DFT results

Crystal	Space group	Case	Theory	Remark	Conduction band minimum below the vacuum level [eV]
CaZnOS	P63mc	(11-20) surface, 9.3 Å film	DFT (r2SCAN)	-	1.99
AgRb2Cl7	C2/m	(100)-oriented surface, d_slab = 10.0 Å	MGGAC	-	5.43
NaH	Fm-3m	(001) surface, 14.3 Å film	DFT (PBEsol)	-	0.92
ordered InP0.5As0.5	Pmn21	(100)-oriented surface, d_slab = 10.6 Å	HISS	-	3.88
ordered In0.5Ga0.5P0.75As0.25	-	(11-20) film, film thickness ~10 Å, plane indexed on the ordered lattice	DFT (PBEsol)	-	3.90
Cs2PtH4	P42/mnm	(100) surface, 15.2 Å film	DFT-LDA	-	1.58
V2S3	R-3c	(10-11)-oriented surface, d_slab = 4.6 Å	hybrid DFT (HSE06)	doubtful	4.92
TlPO3	P21/c	(001) surface, 6.0 Å film	DFT (r2SCAN)	-	2.41
Sr5Se4Te	I4/m	(001) surface, 6.3 Å film	DFT (r2SCAN)	-	1.95
ordered In0.6Ga0.4As0.8Sb0.2	Cm	(010)-oriented surface, d_slab = 6.4 Å	DFT (r2SCAN)	-	4.50
Ce2N2Se	P-3m1	(11-20) surface, 7.8 Å film	hybrid DFT (HSE06)	-	2.62
CoMg2Br6	P-31m	sheet, N = 2 layers	r2SCAN+rVV10	-	5.29